Calculated properties

Compound & Space group & Theory & Shear modulus of elasticity [GPa] & Young's modulus [GPa] \\
\hline
ZnSiS3 & P4_2/mnm & r2SCAN & 19 & 48 \\